r²SCAN+rVV10 and r²SCAN predicts that Sn4GeTe4Se (R3m, no. 160) has a mean electronic permittivity of 40.42.